DFT results

In the lab, PbTe (Fm-3m) shows a refractive index of 5.48 (at 18520 nm). Within r2SCAN+rVV10 with independent particles and G0W0's gap, altaite (lead(II) telluride) (structure relaxed with r2SCAN+rVV10) (remark: at long wavelengths) is found to have a refraction index of 4.62 and a linear birefringence of 0.000. Experimentally, KCoF3 (Pm-3m) has a refractive index of 1.475 (at 589 nm). Within PBE+D3, cubic potassium cobalt trifluoride (remark: of the electrons alone, at long wavelengths) is found to have a refraction index of 1.75 and a linear birefringence of 0.000. Within HSEsol, the barium neodymium titanium oxide BaNd<sub>2</sub>Ti<sub>3</sub>O<sub>10</sub> in P2<sub>1</sub>/m (remark: it relaxed far from the starting structure; of the electrons alone, at long wavelengths) is found to have a refraction index of 2.13 and a linear birefringence of 0.0542. ZrTe<sub>3</sub>O<sub>8</sub> in Ia-3 was studied in B3LYP (remark: of the electrons alone, at long wavelengths), where its refraction index equals 1.98 and its linear birefringence equals 0.000. Within HSEsol, potassium dimolybdate in P-1 (remark: of the electrons alone, at long wavelengths) is found to have a refraction index of 1.74 and a linear birefringence of 0.192. Within HSEsol, ilmenite-type nickel(II) titanate (remark: of the electrons alone, at long wavelengths) is found to have a refraction index of 2.29 and a linear birefringence of 0.139. Within HSEsol, alpha-zinc molybdate (remark: of the electrons alone, at long wavelengths) is found to have a refraction index of 1.83 and a linear birefringence of 0.0521. α-lithium zinc phosphate was studied in r2SCAN+D3 (remark: of the electrons alone, at long wavelengths), where its refraction index equals 1.61 and its linear birefringence equals 0.0116. orthorhombic calcium metatantalate (structure from r2SCAN relaxation) was studied in HSE06 (remark: on the structure from r²SCAN, of the electrons alone, at long wavelengths), where its refraction index equals 2.06 and its linear birefringence equals 0.157. perovskite erbium orthoferrite was studied in HSEsol (remark: of the electrons alone, at long wavelengths), where its refraction index equals 2.24 and its linear birefringence equals 0.0570. Within PBE+D3, the barium yttrium zinc oxide BaY<sub>2</sub>ZnO<sub>5</sub> in Pnma (remark: of the electrons alone, at long wavelengths) is found to have a refraction index of 2.13 and a linear birefringence of 0.0249. As measured, KIO3 (triclinic, P1) has a refractive index of 1.7 (single crystal, at 500 nm, least principal value). Within HSEsol, rhombohedral potassium iodate (remark: of the electrons alone, at long wavelengths) is found to have a refraction index of 1.82 and a linear birefringence of 0.139. Within HSE06+D3, cubic perovskite BZO (remark: of the electrons alone, at long wavelengths) is found to have a refraction index of 2.06 and a linear birefringence of 0.000. Within HSEsol, lithium triniobate in P2<sub>1</sub>/c (remark: of the electrons alone, at long wavelengths) is found to have a refraction index of 2.20 and a linear birefringence of 0.0898. Experimentally, GeS (Pnma) has a refractive index of 3.267 (at 589 nm). orthorhombic GeS in Pnma was studied in r2SCAN0 (remark: of the electrons alone, at long wavelengths), where its refraction index equals 2.83 and its linear birefringence equals 0.214. In the lab, Sr(NO3)2 (Pa-3) shows a refractive index of 1.5878 (cubic, at 589 nm). Within r²SCAN, strontium nitrate in Pa-3 (geometry optimized at the r²SCAN-D4 level) (remark: of the electrons alone, at long wavelengths) is found to have a refraction index of 1.58 and a linear birefringence of 0.000. When TlBr (Pm-3m) is measured, the refractive index is 2.418 (cubic, at 589 nm). Within revPBE, CsCl-type thallium(I) bromide (remark: of the electrons alone, at long wavelengths) is found to have a refraction index of 2.26 and a linear birefringence of 0.000. As measured, Li2GeO3 (Cmc21) has a refractive index of 1.73 (orthorhombic, at 589 nm, single value). Li2GeO3 in Cmc21 (on the r2SCAN+D4 structure) was studied in r²SCAN (remark: of the electrons alone, at long wavelengths), where its refraction index equals 1.69 and its linear birefringence equals 0.0352. Experiment gives SnSe (Pnma) a refractive index of 3.595 (extrapolated to infinite wavelength). orthorhombic tin monoselenide in Pnma was studied in revPBE (remark: of the electrons alone, at long wavelengths), where its refraction index equals 3.74 and its linear birefringence equals 0.327. Experimentally, ZrO2 (phase not stated) has a size of the birefringence of 0.07. Experimentally, ZrO2 (tetragonal, P42/nmc) has a refractive index of 2.05 (film, visible region, approximate). Within r2SCAN with independent particles and G0W0's gap, at 589 nm, zirconium dioxide in P4<sub>2</sub>/nmc (structure from r2SCAN relaxation) is found to have a refraction index of 2.17 and a linear birefringence of 0.106. Experiment gives KBr (Fm-3m) a refractive index of 1.559 (NaCl type, at 589 nm, 291 K). rock-salt potassium bromide (structure relaxed with r2SCAN+rVV10) was studied in r2SCAN+rVV10 with independent particles and G0W0's gap, at long wavelengths, where its refraction index equals 1.54 and its linear birefringence equals 0.000. Experimentally, Mg2Si (Fm-3m) has a refractive index of 4 (at 550 nm, approximate value). Within r²SCAN, antifluorite magnesium silicide (remark: of the electrons alone, at long wavelengths) is found to have a refraction index of 3.57 and a linear birefringence of 0.000. In the lab, ZnGeP2 (I-42d) shows a refractive index of 3.09 (chalcopyrite) and a size of the birefringence of 0.0397 (single crystal, long-infrared value). chalcopyrite ZGP was studied in HSE06+D3 (remark: of the electrons alone, at long wavelengths), where its refraction index equals 3.09 and its linear birefringence equals 0.0287. In the lab, CoO (Fm-3m) shows a refractive index of 2.3 (at 589 nm). Within HSE06, rock-salt cobalt monoxide (after r2SCAN+U structural relaxation) (remark: on the structure from r²SCAN+U, of the electrons alone, at long wavelengths) is found to have a refraction index of 2.22 and a linear birefringence of 0.0120.